DFT results

r2SCAN+rVV10 on rev-vdW-DF2 geometries gives an ordered monolayer of the phosphonic acid C11H23O3P (R-PO(OH)2 → RPO3H* + ½ H2, R = undec-10-enyl) on bare Co(0001) (4.76 molecules per nm², 1 per cell) (remark: this kind of calculation missed its lab check; such changes were mostly too negative) a WF shift vs. uncoated substrate of -1.34 eV.
BEEF-vdW on rev-vdW-DF2 geometries predicts that an ordered monolayer of the phosphonic acid C11H26NO3P (R-PO(OH)2 → RPO3H* + ½ H2, R = 11-aminoundecyl) on bare Ru(0001) (3.97 molecules per nm², 1 per cell) (remark: this kind of calculation missed its lab check; such changes were mostly too negative) has a WF shift vs. uncoated substrate of -3.24 eV.
rev-vdW-DF2 gives an ordered monolayer of the phosphonic acid C6H7O3P (R-PO(OH)2 → RPO3* + H2, R = phenyl) on bare Cu(100) substrate (packing density 5.26 molecules/nm², 2 per supercell) (remark: this kind of calculation missed its lab check; such changes were mostly too negative) a WF shift vs. uncoated substrate of -0.11 eV.
optB88-vdW on rev-vdW-DF2 geometries gives an ordered monolayer of the thiol C18H38S (R-SH → RS* + ½ H2, R = octadecyl) on bare Ag(111) (3.97 molecules per nm², 2 per cell) (remark: this kind of calculation missed its lab check; without the metal adatoms that real thiolates bind; such changes were mostly too negative; noisy by about 0.05 eV) a WF shift vs. uncoated substrate of -0.73 eV.
r2SCAN+rVV10 on rev-vdW-DF2 geometries gives an ordered monolayer of the carboxylic acid C13H23F3O2 (R-COOH → RCOO* + H*, R = 12,12,12-trifluorododecyl, H* on a surface anion) on bare Cu2O(111) (2.15 molecules per nm², 2 per cell) (remark: this kind of calculation missed its lab check; such changes were mostly too negative; a non-stoichiometric surface may be more stable; protons moved, so the layer isn't quite the equation's product; includes a rearrangement of the surface) a work function change upon coating (vacuum level shift, no band bending) of -0.59 eV.
BEEF-vdW on rev-vdW-DF2 geometries gives an ordered monolayer of the thiol C6H6S (R-SH → RS* + H*, R = phenyl, H* on a surface anion) on bare (-111) surface of the monoclinic polymorph of HfO2 (packing density 2.29 molecules/nm², 1 per supercell) (remark: this kind of calculation missed its lab check; such changes were mostly too negative) a work function change upon coating (vacuum level shift, no band bending) of -0.66 eV.
rev-vdW-DF2 gives an ordered monolayer of the silanetriol C18H40O3Si (O-H* + R-Si(OH)3 → O-Si(OH)2R* + H2O, R = octadecyl) on β-phase Si3N4(0001) (areal densities: OH 6.0 nm⁻², NH 6.0 nm⁻²) (packing density 4 molecules/nm², 2 per supercell) (remark: this kind of calculation missed its lab check; such changes were mostly too negative; the silanes aren't cross-linked) a work function change upon coating (vacuum level shift, no band bending) of -1.43 eV.
BEEF-vdW on rev-vdW-DF2 geometries predicts that an ordered monolayer of the thiol C12H23F3S (R-SH → RS* + ½ H2, R = 12,12,12-trifluorododecyl) on bare Mo(110) substrate (packing density 3.58 molecules/nm², 1 per supercell) (remark: this kind of calculation missed its lab check; such changes were mostly too negative) has a WF shift vs. uncoated substrate of -0.66 eV.
r2SCAN+rVV10 on rev-vdW-DF2 geometries gives an ordered monolayer of the thiol C2H6S (R-SH → RS* + ½ H2, R = ethyl) on bare Ta(110) substrate (packing density 3.72 molecules/nm², 2 per supercell) (remark: this kind of calculation missed its lab check; such changes were mostly too negative) a WF shift vs. uncoated substrate of -2.30 eV.
optB88-vdW on rev-vdW-DF2 geometries predicts that an ordered monolayer of the thiol C18H38S (R-SH → RS* + ½ H2, R = octadecyl) on bare Ir(111) (5.24 molecules per nm², 1 per cell) (remark: this kind of calculation missed its lab check; such changes were mostly too negative; noisy by about 0.05 eV) has a WF shift vs. uncoated substrate of -2.28 eV.
rev-vdW-DF2 predicts that an ordered monolayer of the phosphonic acid C4H11O3P (R-PO(OH)2 → RPO3H* + ½ H2, R = butyl) on bare Au(111) substrate (packing density 3.92 molecules/nm², 2 per supercell) (remark: this kind of calculation missed its lab check; such changes were mostly too negative; without the herringbone reconstruction) has a WF shift vs. uncoated substrate of -1.08 eV.
r2SCAN+rVV10 on rev-vdW-DF2 geometries gives an ordered monolayer of the thiol C4H10S (R-SH → RS* + ½ H2, R = butyl) on bare W(110) (4.72 molecules per nm², 1 per cell) (remark: this kind of calculation missed its lab check; such changes were mostly too negative) a WF shift vs. uncoated substrate of -2.11 eV.